We ran EAM (force field) on FePtPdNi (R3m, #160) and found that its Voigt–Reuss–Hill shear modulus is 54.69 GPa, its E_VRH is 149.2 GPa, its C11 is 283.9 GPa, its C12 is 150.2 GPa, its C13 is 122.4 GPa and its C33 is 287.7 GPa.
We ran PET-OMat-S (machine-learned potential) on NbV3Mo2Si2 (Pmm2, #25) and found that its Voigt–Reuss–Hill shear modulus is 103.4 GPa, its E_VRH is 263.6 GPa, its max. Γ phonon freq. (computed cell) is 344.4 1/cm, its ΔE_mix vs. P42/mmc V2MoSi and P42/mmc Nb2MoSi is 23.57 meV per atom, its Poisson's ratio νH in the Hill approximation is 0.275 and its isotropic aggregate VP is 6.815 km s⁻¹.
We ran PET-MAD-S 1.6 (machine-learned potential) on In2Al5P2As5 (R3m, #160) and found that its Voigt–Reuss–Hill shear modulus is 36.39 GPa, its E_VRH is 92.45 GPa, its C11 is 122.8 GPa, its C12 is 43.15 GPa, its C13 is 34.07 GPa and its C33 is 135.9 GPa.
We ran PET-MAD-S 1.6 (machine-learned potential) on Pb3S2Se (P21/m, #11) and found that its Voigt–Reuss–Hill shear modulus is 25.46 GPa, its E_VRH is 65.84 GPa, its Poisson's ratio νH in the Hill approximation is 0.293, its isotropic aggregate VP is 3.371 km s⁻¹, its speed of sound (shear waves, polycrystal) is 1.825 km s⁻¹ and its Debye characteristic temperature from elastic data is 200.4 K.
When La2Au4Zn2AlGa (C222, #21) is calculated with MACE-MPA-0 (machine-learned potential), the Voigt–Reuss–Hill shear modulus is 14.24 GPa, the E_VRH is 40.33 GPa, the max. Γ phonon freq. (computed cell) is 240.0 1/cm, the ΔE_mix vs. I-4m2 LaAu2ZnAl and I-4m2 LaAu2ZnGa is -0.880 meV per atom, the Poisson's ratio νH in the Hill approximation is 0.416 and the isotropic aggregate VP is 3.146 km s⁻¹.
We ran PET-OMat-S (machine-learned potential) on Zr4Ti4CuAg3 (Cm, #8) and found that its Voigt–Reuss–Hill shear modulus is 41.09 GPa, its E_VRH is 108.7 GPa, its max. Γ phonon freq. (computed cell) is 259.0 1/cm, its ΔE_mix vs. I4mm ZrTiAg and I4mm ZrTiCu is 13.70 meV per atom, its Poisson's ratio νH in the Hill approximation is 0.323 and its isotropic aggregate VP is 4.774 km s⁻¹.
We ran rVV10 on MoBr4 (C2/m) and found that its Voigt–Reuss–Hill shear modulus is 10.87 GPa, its E_VRH is 28.20 GPa, its highest spin moment of any atom is 0.753 μB and its Poisson's ratio νH in the Hill approximation is 0.297.
We ran SevenNet-0 (machine-learned potential) on Hf3TiP4 (P3m1) and found that its Voigt–Reuss–Hill shear modulus is 56.51 GPa, its E_VRH is 147.3 GPa, its C11 is 169.4 GPa, its C12 is 83.53 GPa, its C13 is 108.2 GPa and its C33 is 198.5 GPa.
When CsCl-type NpAs (Pm-3m) is calculated with MACE-MPA-0 (machine-learned potential), the Voigt–Reuss–Hill shear modulus is 12.99 GPa, the E_VRH is 37.15 GPa, the C11 is 95.62 GPa, the C12 is 83.45 GPa, the C44 is 21.47 GPa and the Poisson's ratio νH in the Hill approximation is 0.429.
We ran r²SCAN on YSe2 (P-1, #2) and found that its Voigt–Reuss–Hill shear modulus is 26.06 GPa, its E_VRH is 68.69 GPa, its Poisson's ratio νH in the Hill approximation is 0.318, its isotropic aggregate VP is 4.358 km s⁻¹, its speed of sound (shear waves, polycrystal) is 2.253 km s⁻¹ and its Debye characteristic temperature from elastic data is 251.5 K.
When Ca2BiSb (R3m) is calculated with PET-OMat-S (machine-learned potential), the Voigt–Reuss–Hill shear modulus is 15.49 GPa, the E_VRH is 40.06 GPa, the C11 is 54.86 GPa, the C12 is 28.37 GPa, the C13 is 17.06 GPa and the C33 is 56.93 GPa.
We ran MACE-MPA-0+D3(BJ) (machine-learned potential) on BaSr2O3 (Immm, #71) and found that its Voigt–Reuss–Hill shear modulus is 50.29 GPa, its E_VRH is 125.8 GPa, its Poisson's ratio νH in the Hill approximation is 0.250, its isotropic aggregate VP is 5.288 km s⁻¹, its speed of sound (shear waves, polycrystal) is 3.053 km s⁻¹ and its Debye characteristic temperature from elastic data is 381.6 K.
We ran EAM (force field) on Au2Ag3 (R-3m, #166) and found that its Voigt–Reuss–Hill shear modulus is 33.09 GPa, its E_VRH is 91.06 GPa, its C11 is 187.1 GPa, its C12 is 106.0 GPa, its C13 is 84.96 GPa and its C33 is 177.2 GPa.
We ran PET-OMat-S (machine-learned potential) on FeAl6Ge2 (P-62m) and found that its Voigt–Reuss–Hill shear modulus is 21.53 GPa, its E_VRH is 59.22 GPa, its C11 is 122.0 GPa, its C12 is 86.19 GPa, its C13 is 47.96 GPa and its C33 is 113.0 GPa.
When CsLiSnCl6 (P312, #149) is calculated with PBEsol, the Voigt–Reuss–Hill shear modulus is 5.84 GPa, the E_VRH is 15.35 GPa, the C11 is 23.44 GPa, the C12 is 9.67 GPa and the C13 is 9.39 GPa.
We ran PET-MAD-S 1.6 (machine-learned potential) on Li4AgCu (Amm2, #38) and found that its Voigt–Reuss–Hill shear modulus is 12.03 GPa, its E_VRH is 32.22 GPa, its max. Γ phonon freq. (computed cell) is 430.7 1/cm, its Poisson's ratio νH in the Hill approximation is 0.340, its isotropic aggregate VP is 3.664 km s⁻¹ and its speed of sound (shear waves, polycrystal) is 1.806 km s⁻¹.
When KTlTe2 (I4/mcm, #140) is calculated with PBEsol, the Voigt–Reuss–Hill shear modulus is 8.74 GPa, the E_VRH is 22.66 GPa, the C11 is 31.79 GPa, the C12 is 13.34 GPa, the C13 is 9.03 GPa and the C33 is 41.22 GPa.
We ran PET-MAD-S 1.6 (machine-learned potential) on Zr5Cu2Al (I4/mmm) and found that its Voigt–Reuss–Hill shear modulus is 35.39 GPa, its E_VRH is 95.42 GPa, its C11 is 136.8 GPa, its C12 is 78.84 GPa, its C13 is 92.97 GPa and its C33 is 141.7 GPa.
We ran r²SCAN on K2Rb3AuO2Te (Pmm2, #25) and found that its Voigt–Reuss–Hill shear modulus is 10.72 GPa, its E_VRH is 27.86 GPa, its ΔE_mix vs. P4/mmm K5AuO2Te and P4/mmm Rb5AuO2Te is 8.680 meV per atom, its Poisson's ratio νH in the Hill approximation is 0.299, its isotropic aggregate VP is 3.079 km s⁻¹ and its speed of sound (shear waves, polycrystal) is 1.649 km s⁻¹.
We ran PET-OMat-S (machine-learned potential) on Cs2MoOF5 (I4mm) and found that its Voigt–Reuss–Hill shear modulus is 4.26 GPa, its E_VRH is 11.46 GPa, its C11 is 18.74 GPa, its C12 is 9.45 GPa, its C13 is 9.29 GPa and its C33 is 16.99 GPa.
When MgHg3STe3 (Amm2, #38) is calculated with PET-MAD-S 1.6 (machine-learned potential), the Voigt–Reuss–Hill shear modulus is 11.05 GPa, the E_VRH is 30.37 GPa, the max. Γ phonon freq. (computed cell) is 267.4 1/cm, the Poisson's ratio νH in the Hill approximation is 0.374, the isotropic aggregate VP is 2.874 km s⁻¹ and the speed of sound (shear waves, polycrystal) is 1.291 km s⁻¹.
We ran PET-MAD-S 1.6 (machine-learned potential) on Zr8C4N (R-3m) and found that its Voigt–Reuss–Hill shear modulus is 93.03 GPa, its E_VRH is 226.5 GPa, its C11 is 282.6 GPa, its C12 is 72.65 GPa, its C13 is 62.63 GPa and its C33 is 244.4 GPa.
We ran PET-OMAD-S+D3(BJ) (machine-learned potential) on Ba2PdTe (Imma, #74) and found that its Voigt–Reuss–Hill shear modulus is 14.85 GPa, its E_VRH is 39.34 GPa, its max. Γ phonon freq. (computed cell) is 141.9 1/cm, its Poisson's ratio νH in the Hill approximation is 0.325, its isotropic aggregate VP is 3.113 km s⁻¹ and its speed of sound (shear waves, polycrystal) is 1.587 km s⁻¹.
We ran PBEsol on CdGaSbTe (R3m, #160) and found that its Voigt–Reuss–Hill shear modulus is 21.40 GPa, its E_VRH is 55.51 GPa, its C11 is 75.77 GPa, its C12 is 29.45 GPa, its C13 is 27.57 GPa and its C33 is 90.78 GPa.